Relaxed structures from a DFT study of these cases:
- an O vacancy with added 2 H near the interface of orthorhombic HfO2(100) on amorphous SiO2
- an O vacancy near the interface of orthorhombic HfO2(100) on amorphous SiO2

They can include metastable forms and reference structures, such as a clean host or a free molecule. Learned potentials proposed many of the starting structures, and made any amorphous part.

A periodic cell (H2Hf50O173Si37, charge +2), relaxed in r2SCAN:
262
Lattice="11.2608 0 0 0.0512 11.2991 0 0 0 25.829" pbc="T T T"
O 9.625 7.98 0.001
O 11.146 10.235 0.026
O 6.69 1.082 0.139
O 2.851 6.019 0.161
O 4.914 7.651 0.208
O 9.254 1.905 0.305
O 0.314 6.757 0.327
O 7.217 8.839 0.272
O 4.832 4.129 0.435
O 2.435 10.917 0.384
Hf 2.404 1.838 0.926
Hf 9.063 4.111 0.937
Hf 1.07 4.947 0.918
Hf 3.528 9.284 1.057
Hf 11.239 8.58 1.167
Hf 6.792 10.69 1.237
Hf 5.872 2.784 1.349
Hf 4.604 5.879 1.261
Hf 10.42 0.61 1.42
Hf 8.185 7.379 1.395
O 4.218 1.582 1.787
O 10.856 3.685 1.837
O 8.744 10.691 1.752
O 6.539 6.174 1.871
O 1.837 8.417 1.892
O 0.943 1.087 2.447
O 7.67 3.316 2.419
O 2.018 3.393 2.433
O 5.324 10.052 2.406
O 9.889 7.898 2.546
O 8.852 5.583 2.575
O 4.147 7.885 2.642
O 6.468 1.011 2.721
O 3.239 5.567 2.666
O 10.994 10.186 2.667
O 0.725 6.098 2.955
O 7.477 8.602 3.017
O 3.017 10.666 3.035
O 9.764 1.608 3.121
O 5.295 3.954 3.059
Hf 4.593 0.505 3.585
Hf 0.263 2.834 3.589
Hf 7.023 5.087 3.624
Hf 2.408 7.29 3.588
Hf 9.23 9.656 3.687
Hf 5.624 8.552 3.949
Hf 7.918 1.806 3.997
Hf 3.418 4.047 3.995
Hf 10.263 6.273 3.992
Hf 1.258 10.831 3.96
O 3.476 1.943 4.471
O 10.295 4.21 4.52
O 5.792 6.486 4.485
O 1.244 8.737 4.509
O 8.057 11.044 4.535
O 0.505 1.278 5.018
O 9.524 8.071 5.046
O 5.038 10.312 5.033
O 7.269 3.551 5.056
O 2.731 5.797 5.11
O 1.662 3.528 5.214
O 8.423 5.803 5.205
O 10.659 10.333 5.243
O 6.138 1.291 5.305
O 3.918 8.045 5.254
O 4.642 4.235 5.734
O 0.153 6.497 5.738
O 6.904 8.782 5.709
O 2.438 11.025 5.738
O 9.114 2.013 5.766
Hf 2.298 1.782 6.247
Hf 4.554 6.309 6.243
Hf 0.065 8.59 6.231
Hf 6.816 10.848 6.25
Hf 9.069 4.067 6.257
Hf 10.32 0.62 6.567
Hf 5.841 2.863 6.63
Hf 1.353 5.101 6.621
Hf 8.085 7.39 6.562
Hf 3.638 9.629 6.597
O 6.394 6.198 7.118
O 1.899 8.512 7.147
O 4.107 1.732 7.211
O 10.886 3.945 7.174
O 8.628 10.78 7.166
O 0.819 1.123 7.581
O 9.851 7.93 7.639
O 7.61 3.428 7.709
O 3.14 5.625 7.674
O 5.402 10.194 7.685
O 8.762 5.657 7.833
O 10.991 10.156 7.794
O 6.499 1.148 7.945
O 1.978 3.36 7.908
O 4.257 7.937 7.866
O 9.731 1.729 8.434
O 5.256 3.94 8.426
O 0.761 6.229 8.351
O 7.491 8.504 8.364
O 3.07 10.766 8.379
Hf 2.483 7.38 8.834
Hf 9.168 9.701 8.831
Hf 4.724 0.62 8.931
Hf 0.17 2.861 8.9
Hf 6.931 5.203 8.873
Hf 1.209 10.792 9.083
Hf 10.173 6.408 9.159
Hf 7.888 1.922 9.303
Hf 3.433 3.996 9.273
Hf 5.673 8.666 9.279
O 5.661 6.577 9.692
O 1.227 8.729 9.684
O 10.346 4.366 9.873
O 8.21 11.207 9.946
O 3.514 1.928 9.971
O 0.622 1.203 10.09
O 2.717 5.768 10.215
O 9.594 8.146 10.245
O 5.036 10.405 10.334
O 10.645 10.357 10.311
O 7.271 3.705 10.39
O 8.392 5.961 10.385
O 6.152 1.438 10.587
O 1.596 3.489 10.574
O 3.814 8.134 10.564
O 4.611 4.274 11.046
O 0.102 6.604 11.048
O 6.961 8.924 10.965
O 9.115 2.213 11.138
O 2.211 10.781 11.097
Hf 4.463 6.342 11.408
Hf 0.093 8.716 11.368
Hf 2.171 1.522 11.47
Hf 8.998 4.267 11.479
Hf 9.964 0.443 11.636
Hf 6.752 10.938 11.637
Hf 1.231 5.16 11.691
Hf 8.201 7.537 11.83
Hf 5.905 3.032 12.063
O 6.376 6.313 12.139
Hf 3.497 9.568 12.141
H 1.85 8.355 12.2
O 10.83 4.016 12.523
O 0.297 1.488 12.596
O 8.48 11.032 12.568
O 2.846 5.893 12.759
O 3.498 0.951 12.889
O 9.895 8.149 12.862
O 11.008 10.281 12.874
O 8.784 5.787 12.98
O 6.108 1.259 13.097
O 4.598 7.664 13.143
O 5.217 10.336 13.08
O 1.89 3.329 13.234
O 7.471 3.779 13.185
Si 0.285 2.87 13.405
O 4.534 3.413 13.538
O 7.278 8.219 13.541
Si 6.09 7.171 13.562
Si 4.813 0.509 13.757
O 0.773 5.928 13.874
Si 10.336 9.272 13.977
O 2.704 9.796 13.97
Si 7.812 5.113 14.131
H 11.281 6.418 14.223
Si 2.358 6.159 14.321
Si 3.172 3.488 14.351
O 6.466 5.949 14.601
O 0.374 8.627 14.706
O 10.995 2.705 14.859
O 2.925 4.894 15.115
Si 1.931 8.951 15.085
O 9.239 9.608 15.102
O 2.61 7.468 15.168
O 4.742 0.685 15.373
O 2.828 2.337 15.427
O 8.716 4.953 15.452
O 0.356 0.306 15.933
Si 10.999 1.77 16.186
Si 4.073 1.836 16.346
O 9.526 7.329 16.349
O 4.993 3.183 16.486
O 9.446 1.573 16.572
Si 9.231 8.92 16.599
O 1.868 9.589 16.571
Si 9.384 5.755 16.71
O 10.789 5.013 17.03
Si 0.618 10.476 17.106
O 7.44 3.119 17.234
O 0.537 2.618 17.302
O 10.508 9.612 17.341
O 7.817 9.12 17.4
Si 5.986 3.62 17.7
O 3.644 1.398 17.843
Si 8.616 2.197 17.813
Si 11.037 3.803 18.109
O 6.054 5.193 18.109
O 8.591 5.595 18.077
O 0.982 11.262 18.464
O 7.947 0.999 18.648
O 9.661 3.117 18.656
Si 7.072 8.912 18.871
O 5.519 2.777 18.991
Si 7.296 5.82 18.988
O 5.453 9.054 19.134
Si 4.228 1.863 19.313
O 0.667 4.308 19.324
O 7.303 7.386 19.298
O 1.247 6.893 19.656
O 10.001 0.01 19.878
Si 8.416 0.119 19.919
O 7.786 9.959 19.871
Si 0.334 10.936 19.918
O 4.715 0.556 20.099
O 0.502 9.355 20.075
O 3.263 2.669 20.353
O 7.446 5.048 20.388
Si 1.15 5.43 20.351
O 3.057 8.73 20.351
Si 1.526 8.225 20.545
Si 4.666 8.779 20.554
O 2.622 5.112 20.903
O 0.964 0.466 21.105
O 8.028 0.907 21.248
O 5.07 4.348 21.166
O 5.158 7.424 21.302
Si 3.556 3.911 21.396
O 0.163 5.507 21.637
Si 4.687 0.179 21.679
Si 6.566 4.613 21.671
O 5.051 9.907 21.657
O 1.083 7.916 22.079
O 3.258 0.449 22.325
O 7.216 3.265 22.252
Si 7.246 1.669 22.401
Si 1.686 0.67 22.521
O 5.758 1.054 22.512
O 6.469 5.77 22.805
Si 0.435 6.605 22.802
Si 5.435 7.02 22.849
O 3.377 3.678 22.998
O 1.391 2.143 23.128
O 4.056 6.695 23.619
O 1.237 10.888 23.636
O 10.335 6.763 23.654
O 6.149 8.218 23.71
O 8.09 1.402 23.764
O 1.581 6.183 23.85
Si 2.517 2.85 24.094
Si 2.792 6.946 24.628
O 3.317 1.74 24.939
O 2.612 8.473 25.144
Si 7.892 1.922 25.249
Si 10.123 6.43 25.237
Si 5.853 8.679 25.209
Si 1.137 11.071 25.218
O 1.872 3.574 25.463
O 10.617 4.773 25.487
O 7.397 3.422 25.614
O 5.181 10.103 25.606
O 0.581 1.239 25.751
O 8.582 5.885 25.8

A periodic cell (H2Hf50O173Si37, net moment 2 μB), relaxed in r2SCAN:
262
Lattice="11.2608 0 0 0.0512 11.2991 0 0 0 25.829" pbc="T T T"
O 9.645 7.981 0.007
O 11.163 10.226 0.026
O 6.704 1.082 0.131
O 2.873 6.017 0.159
O 4.932 7.642 0.211
O 9.272 1.907 0.292
O 0.342 6.769 0.323
O 7.235 8.844 0.264
O 4.856 4.143 0.409
O 2.449 10.92 0.383
Hf 2.405 1.841 0.942
Hf 9.077 4.118 0.947
Hf 1.093 4.963 0.959
Hf 3.548 9.3 1.091
Hf 11.256 8.581 1.185
Hf 6.809 10.694 1.246
Hf 5.877 2.794 1.345
Hf 4.62 5.873 1.283
Hf 10.428 0.613 1.429
Hf 8.198 7.384 1.403
O 8.759 10.701 1.739
O 4.227 1.592 1.773
O 10.868 3.686 1.836
O 6.558 6.183 1.866
O 1.858 8.418 1.887
O 0.955 1.087 2.441
O 7.675 3.317 2.406
O 2.021 3.391 2.428
O 5.328 10.046 2.393
O 3.213 5.564 2.648
O 8.865 5.585 2.569
O 4.161 7.875 2.643
O 9.899 7.9 2.551
O 6.47 1.012 2.707
O 11.001 10.191 2.667
O 0.725 6.102 2.94
O 5.294 3.993 3.022
O 7.489 8.619 2.998
O 3.027 10.664 3.011
O 9.772 1.616 3.108
Hf 4.606 0.509 3.594
Hf 0.269 2.837 3.605
Hf 7.041 5.092 3.634
Hf 2.426 7.295 3.611
Hf 9.247 9.657 3.709
Hf 7.924 1.807 4.004
Hf 3.424 4.058 4.005
Hf 10.273 6.278 4.01
Hf 5.643 8.552 3.961
Hf 1.27 10.833 3.97
O 3.486 1.958 4.444
O 10.305 4.215 4.515
O 5.811 6.488 4.476
O 1.253 8.745 4.495
O 8.065 11.049 4.516
O 0.511 1.281 5.008
O 7.273 3.552 5.034
O 9.533 8.072 5.045
O 5.052 10.311 5.011
O 2.742 5.8 5.1
O 1.671 3.533 5.205
O 8.437 5.802 5.199
O 3.929 8.041 5.238
O 10.677 10.336 5.242
O 6.142 1.291 5.278
O 9.121 2.014 5.747
O 4.654 4.241 5.713
O 0.177 6.507 5.715
O 6.921 8.779 5.692
O 2.466 11.037 5.705
Hf 2.305 1.787 6.255
Hf 9.069 4.069 6.277
Hf 4.574 6.314 6.266
Hf 0.076 8.6 6.253
Hf 6.823 10.861 6.264
Hf 10.324 0.629 6.596
Hf 5.829 2.854 6.638
Hf 1.364 5.109 6.636
Hf 8.09 7.39 6.589
Hf 3.65 9.634 6.599
O 6.416 6.189 7.121
O 1.916 8.528 7.13
O 8.641 10.77 7.144
O 4.113 1.718 7.177
O 10.891 3.956 7.171
O 0.846 1.121 7.569
O 9.866 7.936 7.629
O 5.415 10.179 7.643
O 7.583 3.435 7.674
O 3.15 5.626 7.654
O 8.804 5.648 7.823
O 4.277 7.921 7.828
O 11 10.166 7.798
O 6.515 1.147 7.916
O 1.975 3.367 7.898
O 0.77 6.272 8.306
O 7.504 8.503 8.349
O 3.089 10.755 8.348
O 9.741 1.736 8.391
O 5.243 3.913 8.419
Hf 2.507 7.377 8.837
Hf 9.172 9.718 8.846
Hf 4.761 0.601 8.934
Hf 0.174 2.859 8.909
Hf 6.973 5.152 8.902
Hf 1.242 10.789 9.109
Hf 10.201 6.433 9.174
Hf 7.898 1.982 9.343
Hf 3.438 3.962 9.304
Hf 5.684 8.621 9.285
O 5.665 6.533 9.697
O 1.237 8.73 9.673
O 3.517 1.893 9.926
O 10.589 4.469 9.963
O 8.255 11.219 9.954
O 0.578 1.202 10.075
O 2.675 5.748 10.187
O 9.58 8.156 10.235
O 8.403 5.955 10.347
O 10.659 10.345 10.31
O 5.101 10.373 10.256
O 7.083 3.72 10.505
O 3.814 8.095 10.494
O 6.137 1.407 10.593
O 1.637 3.429 10.573
O 0.113 6.67 11.042
O 6.971 8.9 10.964
O 9.108 2.196 11.127
O 4.523 4.247 11.084
O 2.225 10.788 11.061
Hf 8.971 4.211 11.394
Hf 4.421 6.317 11.423
Hf 0.117 8.729 11.379
Hf 2.173 1.478 11.457
Hf 9.934 0.418 11.621
Hf 1.141 5.115 11.625
Hf 6.707 10.915 11.64
Hf 8.206 7.511 11.818
Hf 5.868 3.033 12.114
O 6.358 6.285 12.137
Hf 3.41 9.378 12.201
H 1.788 8.274 12.275
O 10.787 3.982 12.522
O 0.284 1.466 12.589
O 8.452 11.015 12.566
O 2.769 5.85 12.734
O 3.493 1.115 12.931
O 8.778 5.778 12.943
O 9.89 8.147 12.867
O 10.985 10.292 12.89
O 6.102 1.256 13.125
O 5.151 10.36 13.052
O 1.852 3.343 13.244
O 7.48 3.742 13.217
O 4.601 7.603 13.204
Si 0.267 2.851 13.387
O 7.28 8.194 13.534
O 4.536 3.511 13.612
Si 6.107 7.128 13.565
Si 4.774 0.518 13.739
O 0.682 5.937 13.842
Si 10.295 9.284 13.972
O 2.655 9.815 14.033
Si 7.846 5.087 14.104
H 11.201 6.49 14.113
Si 3.131 3.519 14.346
Si 2.27 6.157 14.277
O 6.516 5.926 14.615
O 0.307 8.658 14.761
O 10.987 2.688 14.854
O 2.82 4.91 15.12
Si 1.878 8.943 15.11
O 9.192 9.622 15.101
O 2.525 7.45 15.16
O 4.712 0.684 15.372
O 2.807 2.371 15.447
O 8.769 4.95 15.431
O 0.358 0.303 15.947
Si 11.005 1.772 16.178
Si 4.057 1.844 16.329
O 9.507 7.344 16.372
O 4.994 3.18 16.499
O 9.455 1.569 16.586
Si 9.201 8.935 16.588
O 1.821 9.549 16.623
Si 9.39 5.762 16.694
O 10.797 5.038 17.06
Si 0.587 10.47 17.117
O 7.446 3.121 17.247
O 0.534 2.625 17.303
O 7.782 9.13 17.393
O 10.454 9.643 17.36
Si 5.985 3.614 17.7
O 3.641 1.409 17.842
Si 8.625 2.2 17.817
Si 11.041 3.811 18.11
O 6.041 5.187 18.117
O 8.577 5.588 18.055
O 0.945 11.276 18.474
O 7.961 0.997 18.653
O 9.666 3.122 18.666
Si 7.057 8.912 18.862
O 5.529 2.774 19.001
Si 7.294 5.818 18.973
O 5.441 9.053 19.138
Si 4.229 1.866 19.305
O 0.67 4.301 19.337
O 7.295 7.385 19.287
O 1.25 6.891 19.663
Si 8.405 0.112 19.925
O 7.771 9.955 19.869
Si 0.325 10.938 19.931
O 10.038 11.289 19.934
O 4.71 0.558 20.097
O 0.509 9.357 20.074
O 3.272 2.673 20.357
O 7.451 5.055 20.381
Si 1.155 5.428 20.357
O 3.059 8.728 20.367
Si 1.527 8.225 20.551
Si 4.668 8.784 20.565
O 2.631 5.114 20.903
O 0.96 0.47 21.114
O 7.996 0.902 21.247
O 5.074 4.357 21.173
O 5.171 7.433 21.309
Si 3.561 3.912 21.403
O 0.175 5.508 21.647
Si 4.681 0.19 21.679
Si 6.573 4.622 21.666
O 5.055 9.918 21.661
O 1.075 7.923 22.08
O 7.222 3.272 22.243
O 3.252 0.452 22.32
Si 7.237 1.676 22.407
Si 1.682 0.68 22.531
O 5.743 1.075 22.515
O 6.49 5.78 22.799
Si 0.449 6.607 22.814
Si 5.449 7.026 22.859
O 3.377 3.679 23.002
O 1.39 2.156 23.128
O 4.072 6.689 23.617
O 1.239 10.893 23.639
O 10.349 6.763 23.661
O 6.158 8.225 23.713
O 8.09 1.408 23.759
O 1.608 6.194 23.844
Si 2.516 2.857 24.11
Si 2.814 6.953 24.64
O 3.315 1.736 24.933
O 2.642 8.482 25.137
Si 5.862 8.679 25.22
Si 1.149 11.068 25.228
Si 7.905 1.926 25.252
Si 10.145 6.433 25.251
O 1.881 3.58 25.474
O 10.64 4.784 25.501
O 7.414 3.426 25.603
O 5.192 10.104 25.606
O 0.588 1.237 25.747
O 8.597 5.889 25.796

A periodic cell (H2Hf50O173Si37, charge +2), relaxed in r2SCAN:
262
Lattice="11.2608 0 0 0.0512 11.2991 0 0 0 25.829" pbc="T T T"
O 9.633 7.979 0.005
O 11.152 10.237 0.036
O 6.699 1.081 0.145
O 2.859 6.019 0.164
O 4.924 7.651 0.213
O 9.263 1.904 0.311
O 0.325 6.759 0.328
O 7.227 8.842 0.279
O 4.839 4.127 0.44
O 2.443 10.917 0.393
Hf 2.413 1.839 0.934
Hf 9.073 4.11 0.944
Hf 1.08 4.949 0.926
Hf 3.536 9.28 1.058
Hf 11.246 8.579 1.173
Hf 6.799 10.691 1.246
Hf 4.612 5.878 1.264
Hf 10.427 0.611 1.43
Hf 5.881 2.783 1.356
Hf 8.193 7.378 1.398
O 4.225 1.583 1.797
O 10.866 3.682 1.844
O 8.751 10.694 1.761
O 6.548 6.172 1.873
O 1.846 8.418 1.894
O 7.678 3.316 2.426
O 2.026 3.39 2.441
O 5.331 10.055 2.416
O 0.95 1.087 2.458
O 8.861 5.582 2.577
O 4.156 7.885 2.643
O 9.895 7.899 2.55
O 6.475 1.012 2.729
O 3.245 5.566 2.667
O 11.001 10.186 2.675
O 0.732 6.098 2.953
O 7.484 8.602 3.022
O 3.024 10.666 3.049
O 9.771 1.607 3.131
O 5.303 3.955 3.064
Hf 4.601 0.506 3.595
Hf 0.271 2.833 3.596
Hf 7.031 5.087 3.628
Hf 2.417 7.292 3.591
Hf 9.236 9.658 3.692
Hf 7.924 1.807 4.006
Hf 3.425 4.047 3.998
Hf 10.271 6.274 3.993
Hf 5.63 8.554 3.954
Hf 1.264 10.831 3.969
O 3.485 1.943 4.485
O 10.306 4.211 4.526
O 5.798 6.488 4.484
O 1.246 8.737 4.508
O 8.061 11.044 4.543
O 0.513 1.28 5.032
O 9.53 8.071 5.047
O 5.044 10.315 5.049
O 7.277 3.552 5.062
O 2.738 5.796 5.108
O 1.671 3.526 5.22
O 8.432 5.802 5.2
O 6.145 1.292 5.315
O 3.92 8.048 5.251
O 10.664 10.336 5.253
O 4.648 4.233 5.736
O 0.162 6.499 5.735
O 6.907 8.784 5.716
O 2.442 11.025 5.75
O 9.123 2.012 5.775
Hf 4.56 6.31 6.243
Hf 0.07 8.592 6.233
Hf 2.302 1.782 6.258
Hf 9.078 4.069 6.261
Hf 6.826 10.851 6.259
Hf 10.331 0.625 6.582
Hf 5.846 2.866 6.64
Hf 1.357 5.1 6.619
Hf 8.094 7.387 6.559
Hf 3.645 9.63 6.602
O 6.404 6.191 7.107
O 1.905 8.519 7.142
O 4.111 1.724 7.231
O 10.895 3.94 7.179
O 8.636 10.786 7.175
O 0.832 1.125 7.6
O 9.859 7.931 7.637
O 7.618 3.424 7.711
O 3.143 5.625 7.668
O 5.414 10.196 7.714
O 8.77 5.656 7.825
O 11 10.159 7.808
O 1.987 3.362 7.922
O 4.264 7.933 7.85
O 6.504 1.148 7.951
O 0.764 6.233 8.338
O 5.254 3.941 8.427
O 7.505 8.501 8.356
O 3.079 10.766 8.393
O 9.747 1.726 8.45
Hf 2.48 7.376 8.821
Hf 9.183 9.7 8.836
Hf 4.727 0.631 8.939
Hf 0.182 2.877 8.923
Hf 6.939 5.198 8.868
Hf 1.218 10.802 9.099
Hf 10.181 6.407 9.161
Hf 7.902 1.918 9.307
Hf 3.425 4.016 9.294
Hf 5.691 8.657 9.259
O 5.681 6.59 9.663
O 1.246 8.738 9.69
O 10.332 4.365 9.867
O 3.536 1.934 10.008
O 8.213 11.197 9.954
O 0.632 1.217 10.115
O 2.733 5.789 10.211
O 9.6 8.15 10.236
O 10.658 10.354 10.334
O 7.282 3.697 10.385
O 8.393 5.96 10.375
O 4.978 10.402 10.396
O 3.828 8.149 10.516
O 6.164 1.422 10.582
O 1.61 3.504 10.607
O 6.957 8.941 10.943
O 4.647 4.287 11.034
O 0.119 6.631 11.014
O 2.215 10.796 11.104
O 9.109 2.198 11.152
Hf 4.466 6.35 11.391
Hf 0.116 8.707 11.381
Hf 2.166 1.57 11.484
Hf 9.002 4.266 11.486
Hf 6.786 10.937 11.643
Hf 9.984 0.441 11.659
Hf 1.22 5.219 11.793
Hf 8.205 7.538 11.811
Hf 5.911 3.039 12.05
Hf 3.603 9.596 11.995
O 6.366 6.35 12.125
H 1.929 8.432 12.219
O 10.813 3.977 12.51
O 0.295 1.466 12.625
O 8.495 11.033 12.591
O 2.981 5.848 12.751
O 9.874 8.171 12.828
O 11.032 10.265 12.913
O 3.439 0.836 12.953
O 8.758 5.799 12.96
O 6.105 1.255 13.079
O 4.603 7.768 13.073
O 5.225 10.328 13.1
O 1.901 3.254 13.236
O 7.44 3.804 13.19
Si 0.279 2.867 13.416
O 4.512 3.331 13.516
Si 6.076 7.232 13.531
O 7.28 8.261 13.51
O 0.806 5.872 13.726
Si 4.831 0.509 13.761
Si 10.303 9.246 13.981
Si 7.785 5.152 14.123
O 2.62 9.866 14.127
H 2.317 10.786 14.198
Si 2.293 6.092 14.259
Si 3.168 3.465 14.359
O 6.438 6.006 14.575
O 0.316 8.609 14.755
O 11.005 2.682 14.873
O 2.92 4.87 15.108
O 2.623 7.443 15.075
O 9.203 9.602 15.097
Si 1.837 8.831 15.195
O 4.761 0.665 15.38
O 2.845 2.308 15.444
O 8.667 4.982 15.454
O 0.436 0.285 15.942
Si 11.046 1.75 16.198
Si 4.1 1.824 16.357
O 9.494 7.346 16.395
O 5.027 3.162 16.482
O 9.502 1.508 16.597
Si 9.185 8.931 16.601
Si 9.392 5.76 16.697
O 1.805 9.486 16.666
O 10.79 4.995 17.001
Si 0.582 10.46 17.145
O 7.476 3.07 17.222
O 0.573 2.617 17.305
O 7.767 9.149 17.388
O 10.444 9.653 17.354
Si 6.029 3.591 17.692
Si 8.654 2.159 17.816
O 3.678 1.38 17.854
Si 11.051 3.805 18.094
O 6.092 5.163 18.091
O 8.628 5.567 18.086
O 0.943 11.278 18.483
O 7.977 0.969 18.654
O 9.69 3.092 18.651
Si 7.056 8.909 18.866
O 5.555 2.76 18.991
Si 7.323 5.806 18.976
O 5.443 9.058 19.148
Si 4.26 1.855 19.322
O 0.672 4.324 19.31
O 7.295 7.376 19.257
O 1.271 6.897 19.665
Si 8.41 0.095 19.94
O 7.788 9.933 19.878
Si 0.329 10.934 19.95
O 10.046 11.288 19.959
O 4.74 0.554 20.121
O 0.518 9.353 20.07
Si 1.159 5.431 20.35
O 3.289 2.665 20.353
O 7.46 5.058 20.391
O 3.065 8.741 20.384
Si 1.538 8.226 20.559
Si 4.675 8.785 20.578
O 2.626 5.101 20.908
O 0.981 0.466 21.119
O 5.081 4.354 21.162
O 7.984 0.89 21.253
O 5.172 7.426 21.312
Si 3.57 3.908 21.398
O 0.17 5.51 21.634
Si 4.698 0.181 21.703
Si 6.577 4.618 21.669
O 5.07 9.909 21.681
O 1.079 7.921 22.087
O 7.224 3.267 22.249
O 3.265 0.442 22.339
Si 7.24 1.672 22.414
Si 1.696 0.671 22.537
O 5.749 1.069 22.549
O 6.481 5.767 22.811
Si 0.44 6.603 22.805
Si 5.449 7.017 22.858
O 3.396 3.673 23.001
O 1.403 2.145 23.139
O 4.067 6.693 23.625
O 1.24 10.889 23.648
O 10.34 6.756 23.658
O 6.163 8.215 23.719
O 8.099 1.408 23.768
O 1.591 6.183 23.849
Si 2.533 2.852 24.102
Si 2.8 6.945 24.63
O 3.33 1.74 24.948
O 2.623 8.473 25.145
Si 10.132 6.429 25.242
Si 5.864 8.68 25.215
Si 1.143 11.072 25.23
Si 7.901 1.922 25.256
O 1.885 3.575 25.47
O 10.628 4.773 25.496
O 7.405 3.421 25.622
O 5.19 10.103 25.613
O 0.589 1.241 25.762
O 8.59 5.884 25.804
